{"compound": "Ta2Nb9", "space_group": "C2/m", "method": "PET-OMAD-S (machine-learned potential)", "Voigt–Reuss–Hill shear modulus [GPa]": 21.67, "polycrystalline Young's modulus (Hill) [GPa]": 62.05, "Poisson's ratio (Voigt–Reuss–Hill average)": 0.432, "vL (polycrystal) [km s⁻¹]": 4.192, "isotropic aggregate VS [km s⁻¹]": 1.450, "ΘD (elastic) [K]": 188.9}
{"compound": "Zr7AlN2", "space_group": "Fm-3m, No. 225", "method": "PET-MAD-S 1.6 (machine-learned potential)", "Voigt–Reuss–Hill shear modulus [GPa]": 65.47, "polycrystalline Young's modulus (Hill) [GPa]": 167.9, "second-order elastic constant C11 [GPa]": 221.2, "second-order elastic constant C12 [GPa]": 81.97, "second-order elastic constant C44 [GPa]": 62.84, "Poisson's ratio (Voigt–Reuss–Hill average)": 0.282}
{"compound": "Y3TiO", "space_group": "Pm-3m, No. 221", "system": "in the Y3ZrO lattice", "method": "SevenNet-l3i5 (machine-learned potential)", "Voigt–Reuss–Hill shear modulus [GPa]": 25.34, "polycrystalline Young's modulus (Hill) [GPa]": 67.71, "second-order elastic constant C11 [GPa]": 102.6, "second-order elastic constant C12 [GPa]": 51.86, "second-order elastic constant C44 [GPa]": 25.31, "Poisson's ratio (Voigt–Reuss–Hill average)": 0.336}
{"compound": "TaMoSi3C5", "space_group": "R3m, No. 160", "method": "SevenNet-l3i5 (machine-learned potential)", "Voigt–Reuss–Hill shear modulus [GPa]": 71.05, "polycrystalline Young's modulus (Hill) [GPa]": 190.7, "second-order elastic constant C11 [GPa]": 343.3, "second-order elastic constant C12 [GPa]": 140.6, "second-order elastic constant C13 [GPa]": 122.3, "second-order elastic constant C33 [GPa]": 351.1}
{"compound": "Sc3GeN2", "space_group": "P63/mmc, No. 194", "method": "PET-MAD-S 1.6 (machine-learned potential)", "Voigt–Reuss–Hill shear modulus [GPa]": 119.0, "polycrystalline Young's modulus (Hill) [GPa]": 280.7, "second-order elastic constant C11 [GPa]": 289.2, "second-order elastic constant C12 [GPa]": 72.21, "second-order elastic constant C13 [GPa]": 62.99, "second-order elastic constant C33 [GPa]": 338.5}
{"compound": "Fe6Co2Pt3Ni", "space_group": "Amm2", "method": "EAM (force field)", "Voigt–Reuss–Hill shear modulus [GPa]": 42.28, "polycrystalline Young's modulus (Hill) [GPa]": 117.0, "Poisson's ratio (Voigt–Reuss–Hill average)": 0.384, "vL (polycrystal) [km s⁻¹]": 4.203, "isotropic aggregate VS [km s⁻¹]": 1.824, "ΘD (elastic) [K]": 268.4}
{"compound": "In4GaP4Bi", "space_group": "R3m, No. 160", "method": "PET-MAD-S 1.6 (machine-learned potential)", "Voigt–Reuss–Hill shear modulus [GPa]": 25.50, "polycrystalline Young's modulus (Hill) [GPa]": 66.85, "second-order elastic constant C11 [GPa]": 94.38, "second-order elastic constant C12 [GPa]": 41.16, "second-order elastic constant C13 [GPa]": 37.07, "second-order elastic constant C33 [GPa]": 111.2}
{"compound": "BaLaFeSnO6", "space_group": "Pc, No. 7", "method": "r2SCAN", "remark": "not the ground state", "Voigt–Reuss–Hill shear modulus [GPa]": 76.04, "polycrystalline Young's modulus (Hill) [GPa]": 197.1, "highest spin moment of any atom [μ_B]": 4.043, "Poisson's ratio (Voigt–Reuss–Hill average)": 0.296, "vL (polycrystal) [km s⁻¹]": 6.184, "isotropic aggregate VS [km s⁻¹]": 3.329}
{"compound": "LaNiPd3In", "space_group": "R3m, No. 160", "method": "PET-OMat-S (machine-learned potential)", "Voigt–Reuss–Hill shear modulus [GPa]": 30.74, "polycrystalline Young's modulus (Hill) [GPa]": 84.38, "second-order elastic constant C11 [GPa]": 158.4, "second-order elastic constant C12 [GPa]": 93.16, "second-order elastic constant C13 [GPa]": 74.96, "second-order elastic constant C33 [GPa]": 189.1}
{"compound": "Fr3RbAu4", "space_group": "Pmmm, No. 47", "method": "PET-MAD-S 1.6 (machine-learned potential)", "Voigt–Reuss–Hill shear modulus [GPa]": 7.32, "polycrystalline Young's modulus (Hill) [GPa]": 19.08, "Poisson's ratio (Voigt–Reuss–Hill average)": 0.304, "vL (polycrystal) [km s⁻¹]": 1.790, "isotropic aggregate VS [km s⁻¹]": 0.951, "ΘD (elastic) [K]": 92.85}
{"compound": "ordered AgSn1.5Ge0.5As3", "space_group": "P1, No. 1", "method": "MACE-MPA-0 (machine-learned potential)", "Voigt–Reuss–Hill shear modulus [GPa]": 11.07, "polycrystalline Young's modulus (Hill) [GPa]": 30.68, "Poisson's ratio (Voigt–Reuss–Hill average)": 0.386, "vL (polycrystal) [km s⁻¹]": 3.292, "isotropic aggregate VS [km s⁻¹]": 1.418, "ΘD (elastic) [K]": 158.0}
{"compound": "SrAuAs", "space_group": "P63/mmc, No. 194", "method": "PBEsol", "Voigt–Reuss–Hill shear modulus [GPa]": 37.14, "polycrystalline Young's modulus (Hill) [GPa]": 93.43, "second-order elastic constant C11 [GPa]": 154.4, "second-order elastic constant C12 [GPa]": 64.64, "second-order elastic constant C13 [GPa]": 27.80, "second-order elastic constant C33 [GPa]": 77.99}
{"compound": "Y3PtAg2", "space_group": "P4/mmm", "method": "MACE-MPA-0 (machine-learned potential)", "Voigt–Reuss–Hill shear modulus [GPa]": 30.28, "polycrystalline Young's modulus (Hill) [GPa]": 79.69, "second-order elastic constant C11 [GPa]": 110.6, "second-order elastic constant C12 [GPa]": 52.12, "second-order elastic constant C13 [GPa]": 53.38, "second-order elastic constant C33 [GPa]": 110.7}
{"compound": "CaBeAsH", "space_group": "P3m1", "method": "SevenNet-0 (machine-learned potential)", "Voigt–Reuss–Hill shear modulus [GPa]": 34.37, "polycrystalline Young's modulus (Hill) [GPa]": 88.06, "second-order elastic constant C11 [GPa]": 132.7, "second-order elastic constant C12 [GPa]": 54.30, "second-order elastic constant C13 [GPa]": 39.62, "second-order elastic constant C33 [GPa]": 87.86}
{"compound": "Rb2K2CdP2", "space_group": "R-3m, No. 166", "method": "PET-OMat-S (machine-learned potential)", "Voigt–Reuss–Hill shear modulus [GPa]": 7.42, "polycrystalline Young's modulus (Hill) [GPa]": 18.93, "second-order elastic constant C11 [GPa]": 25.05, "second-order elastic constant C12 [GPa]": 9.78, "second-order elastic constant C13 [GPa]": 6.00, "second-order elastic constant C33 [GPa]": 33.28}
{"compound": "MnFe3Al2", "space_group": "P-3m1, No. 164", "method": "SevenNet-l3i5 (machine-learned potential)", "Voigt–Reuss–Hill shear modulus [GPa]": 74.36, "polycrystalline Young's modulus (Hill) [GPa]": 195.2, "second-order elastic constant C11 [GPa]": 308.7, "second-order elastic constant C12 [GPa]": 119.3, "second-order elastic constant C13 [GPa]": 100.2, "second-order elastic constant C33 [GPa]": 308.9}
{"compound": "PtPd2Zn6", "space_group": "C2/m, No. 12", "method": "MACE-MPA-0 (machine-learned potential)", "Voigt–Reuss–Hill shear modulus [GPa]": 37.46, "polycrystalline Young's modulus (Hill) [GPa]": 101.0, "Poisson's ratio (Voigt–Reuss–Hill average)": 0.349, "vL (polycrystal) [km s⁻¹]": 3.982, "isotropic aggregate VS [km s⁻¹]": 1.919, "ΘD (elastic) [K]": 263.3}
{"compound": "Zr2VCo2Cu", "space_group": "P1, No. 1", "method": "PET-OMat-S (machine-learned potential)", "Voigt–Reuss–Hill shear modulus [GPa]": 62.25, "polycrystalline Young's modulus (Hill) [GPa]": 163.7, "maximum zone-centre vibrational frequency of the computational cell [cm-1]": 306.4, "ΔE relative to the C2/m configuration [meV per atom]": 3.040, "Poisson's ratio (Voigt–Reuss–Hill average)": 0.315, "vL (polycrystal) [km s⁻¹]": 5.431}
{"compound": "Ti2PdNiSi4", "space_group": "Pm, No. 6", "method": "PET-OMat-S (machine-learned potential)", "Voigt–Reuss–Hill shear modulus [GPa]": 48.70, "polycrystalline Young's modulus (Hill) [GPa]": 130.5, "Poisson's ratio (Voigt–Reuss–Hill average)": 0.340, "vL (polycrystal) [km s⁻¹]": 6.117, "isotropic aggregate VS [km s⁻¹]": 3.012, "ΘD (elastic) [K]": 413.6}
{"compound": "Hf6NO", "space_group": "R-3", "method": "SevenNet-0 (machine-learned potential)", "Voigt–Reuss–Hill shear modulus [GPa]": 37.13, "polycrystalline Young's modulus (Hill) [GPa]": 101.4, "second-order elastic constant C11 [GPa]": 174.4, "second-order elastic constant C12 [GPa]": 98.42, "second-order elastic constant C13 [GPa]": 102.9, "second-order elastic constant C33 [GPa]": 173.6}
{"compound": "HfVF6", "space_group": "Fm-3m", "method": "WC", "Voigt–Reuss–Hill shear modulus [GPa]": 29.17, "polycrystalline Young's modulus (Hill) [GPa]": 78.39, "second-order elastic constant C11 [GPa]": 233.2, "second-order elastic constant C12 [GPa]": 8.78, "second-order elastic constant C44 [GPa]": 6.09, "highest spin moment of any atom [μ_B]": 2.683}
{"compound": "Zr2TaGe6", "space_group": "C222, No. 21", "method": "MACE-MPA-0 (machine-learned potential)", "Voigt–Reuss–Hill shear modulus [GPa]": 91.85, "polycrystalline Young's modulus (Hill) [GPa]": 226.6, "Poisson's ratio (Voigt–Reuss–Hill average)": 0.233, "vL (polycrystal) [km s⁻¹]": 5.562, "isotropic aggregate VS [km s⁻¹]": 3.281, "ΘD (elastic) [K]": 418.6}
{"compound": "MgHg2STe2", "space_group": "Cm, No. 8", "method": "PBEsol", "Voigt–Reuss–Hill shear modulus [GPa]": 13.62, "polycrystalline Young's modulus (Hill) [GPa]": 37.03, "Poisson's ratio (Voigt–Reuss–Hill average)": 0.359, "vL (polycrystal) [km s⁻¹]": 3.099, "isotropic aggregate VS [km s⁻¹]": 1.453, "ΘD (elastic) [K]": 155.8}
{"compound": "CoSi", "space_group": "C2/m, No. 12", "method": "PET-OMAD-S (machine-learned potential)", "Voigt–Reuss–Hill shear modulus [GPa]": 104.7, "polycrystalline Young's modulus (Hill) [GPa]": 268.2, "Poisson's ratio (Voigt–Reuss–Hill average)": 0.282, "vL (polycrystal) [km s⁻¹]": 7.381, "isotropic aggregate VS [km s⁻¹]": 4.070, "ΘD (elastic) [K]": 599.4, "experiment": "CoSi (B20, P213): Debye temperature = 625 K (from elastic constants)"}